Formula, Method, Remark, Energy of reaction with all species adsorbed separately [eV]
NH2* + O* → NH* + OH* step on the (110) surface of Mo, optB88-vdW//rev-vdW-DF2, not checked against measurements, 0.22